When HfVCr4 (space group F-43m) is calculated with DFT-r2SCAN, the field gradient Vzz (Hf) is 0.00 ×10²¹ V/m², the field gradient Vzz (V) is 0.00 ×10²¹ V/m², the field gradient Vzz (Cr) is -1.65 ×10²¹ V/m², the field gradient's asymmetry (Cr) is 0.00, the quadrupole coupling size (Cr) is 5.98 MHz and the highest NQR line (Cr) is 2.99 MHz.

We ran DFT-r2SCAN on orthorhombic Zn2Na2Si2O7 (space group Ama2) and found that its field gradient Vzz (Zn) is 5.84 ×10²¹ V/m², its field gradient's asymmetry (Zn) is 0.91, its quadrupole coupling size (Zn) is 17.2 MHz, its highest NQR line (Zn) is 4.62 MHz, its field gradient Vzz (Si) is 2.03 ×10²¹ V/m² and its field gradient's asymmetry (Si) is 0.83.

We ran DFT-r2SCAN on tetragonal ScY2CSb (space group P4/mmm) and found that its field gradient Vzz (Y) is -24.1 ×10²¹ V/m², its field gradient's asymmetry (Y) is 0.01, its field gradient Vzz (Sc) is -13.5 ×10²¹ V/m², its field gradient's asymmetry (Sc) is 0.00, its quadrupole coupling size (Sc) is 71.9 MHz and its highest NQR line (Sc) is 15.4 MHz.

When orthorhombic silver bismuth diselenide (space group Fdd2) is calculated with r2SCAN+rVV10, the field gradient Vzz (Se) is 14.8 ×10²¹ V/m² and the field gradient's asymmetry (Se) is 0.82.

When tetragonal Ag2SrP2 (space group I4/mmm) is calculated with DFT-r2SCAN, the field gradient Vzz (P) is 9.95 ×10²¹ V/m² and the field gradient's asymmetry (P) is 0.00.

We ran DFT-r2SCAN on orthorhombic PdIrLa2 (space group Amm2) and found that its field gradient Vzz (Pd) is 6.96 ×10²¹ V/m², its field gradient's asymmetry (Pd) is 0.11, its quadrupole coupling size (Pd) is 111 MHz and its highest NQR line (Pd) is 33.3 MHz.

When rhombohedral SnKRb2F6 (space group R-3m) is calculated with DFT-r2SCAN, the field gradient Vzz (K) is -0.62 ×10²¹ V/m², the field gradient's asymmetry (K) is 0.00, the quadrupole coupling size (K) is 0.899 MHz and the highest NQR line (K) is 0.450 MHz.

We ran r2SCAN+rVV10 on triclinic dichloroquinacridone (space group P-1) and found that its field gradient Vzz (O) is -15.3 ×10²¹ V/m², its field gradient's asymmetry (O) is 0.24, its quadrupole coupling size (O) is 9.50 MHz, its highest NQR line (O) is 2.82 MHz, its field gradient Vzz (N) is -6.69 ×10²¹ V/m² and its field gradient's asymmetry (N) is 0.34.

We ran DFT-r2SCAN on wurtzite lithium chloride and found that its field gradient Vzz (Li) is 0.006 ×10²¹ V/m², its field gradient's asymmetry (Li) is 0.00, its quadrupole coupling size (Li) is 0.0059 MHz, its highest NQR line (Li) is 0.0029 MHz, its field gradient Vzz (Cl) is -0.127 ×10²¹ V/m² and its field gradient's asymmetry (Cl) is 0.00.

When Ni2PtZn4 (space group I4/mmm) is calculated with DFT-r2SCAN, the field gradient Vzz (Ni) is -2.22 ×10²¹ V/m², the field gradient's asymmetry (Ni) is 0.47, the quadrupole coupling size (Ni) is 8.68 MHz, the highest NQR line (Ni) is 4.49 MHz, the field gradient Vzz (Zn) is 8.08 ×10²¹ V/m² and the field gradient's asymmetry (Zn) is 0.81.

We ran r2SCAN+rVV10 on monoclinic C12H16N4Na (space group C2/c) and found that its field gradient Vzz (Na) is 2.32 ×10²¹ V/m², its field gradient's asymmetry (Na) is 0.06, its quadrupole coupling size (Na) is 5.84 MHz and its highest NQR line (Na) is 2.92 MHz.

We ran DFT-r2SCAN on TmPdZn (space group P-62m) and found that its field gradient Vzz (Zn) is -1.01 ×10²¹ V/m², its field gradient's asymmetry (Zn) is 0.96, its quadrupole coupling size (Zn) is 2.97 MHz and its highest NQR line (Zn) is 0.790 MHz.

We ran r2SCAN+rVV10 on orthorhombic ordered AuBr0.75Cl0.25 (space group Cmm2) and found that its field gradient Vzz (Cl) is -18.4 ×10²¹ V/m², its field gradient's asymmetry (Cl) is 0.45, its quadrupole coupling size (Cl) is 36.3 MHz and its highest NQR line (Cl) is 18.8 MHz.

When hexagonal Sn3PdIr2Y3 (space group P-62m) is calculated with DFT-r2SCAN, the field gradient Vzz (Sn) is -11.9 ×10²¹ V/m² and the field gradient's asymmetry (Sn) is 0.11.

When CsKSeO3 (space group P-3m1) is calculated with DFT-r2SCAN, the field gradient Vzz (Cs) is 3.82 ×10²¹ V/m², the field gradient's asymmetry (Cs) is 0.00, the quadrupole coupling size (Cs) is 0.317 MHz, the highest NQR line (Cs) is 0.068 MHz, the field gradient Vzz (Se) is -32.8 ×10²¹ V/m² and the field gradient's asymmetry (Se) is 0.00.

We ran DFT-r2SCAN on orthorhombic NiY4Te (space group Pnma) and found that its field gradient Vzz (Ni) is 4.63 ×10²¹ V/m², its field gradient's asymmetry (Ni) is 0.61, its quadrupole coupling size (Ni) is 18.1 MHz, its highest NQR line (Ni) is 9.62 MHz, its field gradient Vzz (Te) is -12.0 ×10²¹ V/m² and its field gradient's asymmetry (Te) is 0.51.